DFT results

| compound | symmetry | system | theory | remark | highest zone-center phonon frequency [cm-1] |
|---|---|---|---|---|---|
| Cd$_{2}$HgSTe$_{2}$ | No. 156 | - | DFT-PBEsol | without LO-TO splitting | 245 |
| LaScO3 | P3m1 | on the lattice of LaYO3 | DFT-PBEsol | without LO-TO splitting | 580 |